| crystal | case | functional | remark | activation energy of the reverse reaction from the separately adsorbed products [eV] |
|---|---|---|---|---|
| reaction Si2H6* → SiH3SiH2* + H* on Si-terminated tetragonal MoSi2(112) precovered with 1.8 C6H6 per nm² | simulation cell of 1.65 nm² in the surface plane | RPBE//rev-vdW-DF2 | an adsorbed state may be short-lived; DFT didn't follow the whole path | 1.18 |